1. transition state for diffusion of N into the Al-terminated θ-CuAl2(001) surface, end states: most stable surface site and most stable subsurface site down to 2.15 Å, moving atom: the most weakly adsorbed of 4 N per cell (5.5 nm⁻²), others remain adsorbed: rev-vdW-DF2 (remark: the saddle leads to a state with a displaced host atom) N vibrational frequency (lower of two transverse modes, frozen lattice) 499 cm⁻¹, higher of the two N vibrational frequencies perpendicular to the path (host atoms fixed) 674 cm⁻¹
2. the transition state for diffusion of N into the Ir(111) surface, 1.7 N atoms/nm², between its most stable site on the surface and that up to 2.15 Å deep: rev-vdW-DF2 N vibrational frequency (lower of two transverse modes, frozen lattice) 732 cm⁻¹, higher of the two N vibrational frequencies perpendicular to the path (host atoms fixed) 734 cm⁻¹